Computed values

The reaction Ge-O-H* + SiCl4 → Ge-O-SiCl3* + HCl (next cycle's ligand exchange; following O-H* + GeCl4 → O-GeCl3* + HCl and then O-GeCl3* + H2O → O-GeCl2(OH)* + HCl and then O-GeCl2(OH)* + H2O → O-GeCl(OH)2* + HCl and then O-GeCl(OH)2* + H2O → O-Ge(OH)3* + HCl; the grafted Ge is bonded to one O of the surface) on α-cristobalite SiO2(101) with 4.9 single silanols per nm² (1.63 nm² cell) was studied in HSE06-D3(BJ)//r2SCAN+rVV10 (remark: r2SCAN+rVV10 missed its lab check on barriers; a lower path may exist), where its E_act (adsorbed reactants → TS) equals 0.84 eV, its saddle-point energy relative to the reactant asymptote equals 0.33 eV, its reverse activation energy relative to the adsorbed products equals 1.11 eV and its overall barrier for reaction and desorption, taken as the largest uphill energy difference from any earlier to any later state equals 0.84 eV.
Within HSE06-D3(BJ)//r2SCAN+rVV10, the reaction Ga(CH3)2* → GaCH3* + CH3* (decomposition of an adsorbed fragment; the group's CH3 moves to a surface In atom that is bonded to its site, and its Ga atom bonds to a surface P atom that is two bonds from its site) at two bonded surface atoms (In-CH3 and P-Ga(CH3)2) on otherwise clean (110)-oriented InP surface (1.47 nm² cell) (remark: r2SCAN+rVV10 missed its lab check on barriers) is found to have an activation energy of 0.83 eV and a ΔE‡_rev of 0.46 eV.
Within r2SCAN+rVV10, the reaction Pt(MeCp)Me3 → C9H15Pt* + H* (dissociative adsorption) on pristine Pt(111) surface (1.07 nm² cell) (remark: this method missed its lab check on barriers; a more strongly bound state lies off this path; its electronic state is in doubt) is found to have a barrier height referenced to the adsorbed state of 0.73 eV and an overall energy barrier (largest rise from any state to a later one) of 0.73 eV.
Within rev-vdW-DF2//r2SCAN+rVV10, the reaction NH3(g) + Cl* → NH2* + HCl(g) (exchange with a surface group; the molecule's H atom bonds to the surface group's Cl atom, and the rest of the molecule stays on the surface) at a surface In atom on InN(0001) with co-adsorbed H on surrounding sites (H on three top atoms in four, a neighbouring In bears H, 1.30 nm² cell) (remark: not checked against measurements; a lower path may exist; no saddle was found) is found to have a barrier height referenced to the adsorbed state of 2.37 eV.
The etch step (*Si)2(*SiF)SnF + HF(g) → (*Si)2SnF2 + *SiHF (HF breaking the Sn-Si dimer bond; Sn in place of the reacting Si atom) on F-Si(100) surface (2×1, 1 F on each dimer atom) (1.18 nm² cell) was studied in HSE06-D3(BJ)//r2SCAN+rVV10 with a ωB97M-V cluster correction (remark: r2SCAN+rVV10 missed its lab check on barriers), where its E_act (adsorbed reactants → TS) equals 1.59 eV.
The etch step *AlF2 + *O + HF(g) + H2O(g) → *AlF2-F + *O-H + H2O(g) (HF splitting its H-F bond over AlF2 and O, with H2O as the proton's relay) on fluorinated α-Al2O3(0001) slab with a terminal F density of 5.1 nm⁻² and a bridging F density of 5.1 nm⁻² (1.37 nm² cell) was studied in r2SCAN+rVV10 (remark: not checked against measurements; a barrierless path may exist; a better way to the gas may need less; a higher saddle may lie on the way; no saddle was found; other bonds change too; the product isn't quite the equation's), where its E_act (measured from the beginning of the reaction pathway) equals 1.87 eV.
Within RPBE//r2SCAN+rVV10, the reaction SiHCl3(g) → SiCl3* + H* (dissociative adsorption; SiCl3 goes to the Ge rest atom and H to the Ge adatom) at an adatom and the nearest rest atom (bare Ge and bare Ge) on clean Ge(111)-2×2 with adatoms (1.66 nm² cell) (remark: r2SCAN+rVV10 missed its lab check on barriers) is found to have a barrier height referenced to the adsorbed state of 0.82 eV, a ΔETS with reactants at infinite separation as reference of 1.03 eV, a ΔE‡_rev of 0.25 eV and an overall energy barrier (largest rise from any state to a later one) of 1.03 eV.
Within rev-vdW-DF2 on r2SCAN+rVV10 geometries, the reaction Ge-Ge + NH3 → Ge-NH2 + H-Ge of one molecule with one Ge-Ge bond in glassy GeSe (at one 2.6 Å bond picked as typical, with the attacked Ge bonded to 3 Se and 1 Ge, and the leaving Ge to 2 Se and 1 Ge at angles of 94° and 103° to the bond) (remark: barely checked against measurements; a learned potential made the glass; other bonds change too; probably about 0.2 eV too low, to judge by coupled cluster on molecules; includes the molecule's move from another atom, where it may react more easily; the attacked bond doesn't fully break) is found to have a barrier height from the molecule's lowest-energy configuration adjacent to the bond of 1.96 eV.
The reaction O-H* + Ti(OiPr)4 → O-Ti(OiPr)3* + iPrOH (first ligand exchange) on hydroxylated monoclinic-phase ZrO2(-111) slab with 2.3 on-top OH, 2.3 bridging OH and 2.3 H2O per nm² (1.33 nm² cell) was studied in rev-vdW-DF2//r2SCAN+rVV10 (remark: r2SCAN+rVV10 missed its lab check on barriers), where its barrier height referenced to the adsorbed state equals 0.67 eV, its ΔETS with reactants at infinite separation as reference equals -1.36 eV and its reverse activation energy from the adsorbed products equals 0.09 eV.
The reaction NH3 → NH2* + H* (dissociative adsorption) on bare m-HfO2(-111) (1.31 nm² cell) was studied in HSE06-D3(BJ)//r2SCAN+rVV10 (remark: r2SCAN+rVV10 missed its lab check on barriers), where its E_act (adsorbed reactants → TS) equals 0.67 eV, its saddle-point energy relative to the reactant asymptote equals -0.73 eV and its barrier ΔE‡ to the back reaction equals 0.04 eV.
Within r2SCAN+rVV10, the etch step O2(g) → 2 O (each on 3 Ti) (O2 breaking its O-O bond) on bare TiN(111), ending in Ti (0.93 nm² cell) (remark: not checked against measurements; no saddle was found; r2SCAN+rVV10's magnetism here may be an artefact) is found to have a ΔE‡ relative to the initial state of 0.00 eV.
Within RPBE//r2SCAN+rVV10, the reaction AsH2C(CH3)3(g) + Cl* → AsHC(CH3)3* + HCl(g) (exchange with a surface group; the molecule's H atom bonds to the surface group's Cl atom, and the rest of the molecule stays on the surface) at a surface Ga atom at the trench's edge on otherwise clean GaAs(001) with the β2(2×4) reconstruction (a neighbouring As bears H, 2.55 nm² cell) (remark: not checked against measurements; a higher saddle may lie on the way; a lower path may exist; the barrier may be largely the molecule's release from another site) is found to have a barrier height referenced to the adsorbed state of 2.19 eV, a ΔETS with reactants at infinite separation as reference of 2.12 eV and a reverse activation energy from the adsorbed products of 1.40 eV.